Computed values

[DFT-r2SCAN] CaCu2GeS4 in I-42m, No. 121, (100)-oriented surface, 8.7 Å film: surface energy per unit area = 0.73 J/m2
[DFT-r2SCAN] Y5Pd4In in P4/mmm, No. 123, (101)-oriented surface, 13.7 Å film: surface energy per unit area = 1.41 J/m2
[vdW-DF2] CaAgGe2 in P21/m, No. 11, (010)-oriented surface, 4.2 Å film (remark: doubtful: it includes the strain energy of another functional's geometry): surface energy per unit area = 0.58 J/m2
[DFT-PBEsol] Y2NiAs2 in P63/mmc, No. 194, (11-20)-oriented surface, 6.1 Å film: surface energy per unit area = 1.58 J/m2
[HISS] BaIrNiCu in R3m, No. 160, (11-20)-oriented surface, 6.3 Å film (remark: doubtful: it includes the strain energy of another functional's geometry): surface energy per unit area = 1.31 J/m2
[DFT (LDA)] Au4GaSnSb2 in I4/mmm, (100) surface, 14.0 Å film (remark: doubtful: it includes the strain energy of another functional's geometry): surface energy per unit area = 0.70 J/m2
[DFT-PBEsol] SrAg2Te2 in I4/mmm, (100) surface, 8.4 Å film: surface energy per unit area = 0.60 J/m2
[r2SCAN+SOC] IrRhZn4Si2 in P-6m2, (11-20) surface, 4.0 Å film (remark: doubtful: it includes the strain energy of another functional's geometry): surface energy per unit area = 1.61 J/m2
[DFT-PBEsol] ZrTiNbN3 in I4mm, No. 107, (110)-oriented surface, 4.4 Å film: surface energy per unit area = 1.44 J/m2
[HISS] BaSr3S4 in P4/mmm, (110) surface, 12.2 Å film (remark: doubtful: it includes the strain energy of another functional's geometry): surface energy per unit area = 0.38 J/m2
[DFT-r2SCAN] Sc3GeTe2 in C2/c, No. 15, (010)-oriented surface, 18.1 Å film: surface energy per unit area = 1.37 J/m2
[r2SCAN+rVV10] Y3AlSe2 in Immm, No. 71, (001)-oriented surface, 12.7 Å film (remark: doubtful: it includes the strain energy of another functional's geometry): surface energy per unit area = 1.19 J/m2
[rSCAN] CaBiS2Br in C2/m, (110) surface, 7.7 Å film (remark: doubtful: it includes the strain energy of another functional's geometry): surface energy per unit area = 0.40 J/m2
[WC] rock-salt InAs, (001)-oriented surface, 11.3 Å film (remark: doubtful: it includes the strain energy of another functional's geometry): surface energy per unit area = 0.38 J/m2 [measured: InAs (F-43m): surface energy 0.43 J/m² (single crystal, (110) face, indentation)]
[DFT-PBEsol] GeS2 in Fdd2, (010) surface, 15.0 Å film: surface energy per unit area = 0.26 J/m2
[DFT-HSE06] HgSnBi2 in Fm-3m, (110) surface, 5.4 Å film (remark: doubtful: it includes the strain energy of another functional's geometry): surface energy per unit area = 0.14 J/m2